Computed values

LDA predicts that D022 niobium trialuminide has a density of states within about 0.4 eV of the Fermi energy of 0.150 states/eV per atom.